Calculated properties

| crystal | space group | theory | remark | Sc3Te2S2–In3Te2S2 mixing energy (C2/m endmembers as reference) [meV atom⁻¹] |
|---|---|---|---|---|
| Sc2InTe2S2 | C2/m | PBEsol | doubtful: the cell and its end members may not have kept one structure | 29.34 |